formula; space group; functional; result
Ge3SiO8; P-421m; r²SCAN; net magnetic moment μ 0.00 μ_B/atom
MoTeSe; Pnnm; r2SCAN+rVV10; atomic volume 23.2 A^3/atom
MgSi2P2Cl2; R-3m; Slack's formula on r2SCAN+rVV10's elastic constants; κ_lat at 300 K from Slack's equation 3.3 W/mK
Ti3Mn2NiSb3; Imm2; r²SCAN; formation energy -0.43 eV/atom